VNi2Si2 (#139); r2SCAN; volume 12 Å³ per atom
ScCdNi4 (F-43m); PBEsol; volume 13 Å³ per atom